First-principles data

| Compound | System | Functional | Shortest bond from adsorbate Si to surface Cu [Å] |
|---|---|---|---|
| SiH4 on an otherwise clean Cu(111) surface | molecular adsorption, coverage 1.14 nm⁻² | rev-vdW-DF2 | 2.42 |